Crystal	Case	Theory	Remark	Result
Si0.5Ge0.5(100)(2×1) with one H per dimer atom	etch step (*Ge)2(*SiH)GeH + HCl(g) → (*Ge)(*SiH)GeHCl + *GeH (HCl breaking the Ge-Ge back bond), 1.22 nm² cell	HSE06-D3(BJ)//r2SCAN+rVV10	not checked against measurements; one random arrangement of the alloy	pre-reaction adsorption energy, negative for a bound state -0.25 eV; reaction energy from the separated reactants to the product 0.12 eV
gaseous ZrF3(NMe2)	name: (dimethylamido)trifluorozirconium	ωB97M-V//ωB97X-D3(BJ)	not checked against measurements	VIE 9.12 eV; first adiabatic ionization energy 8.45 eV; adiabatic electron affinity (AEA) 0.23 eV; VDE of the anion 1.47 eV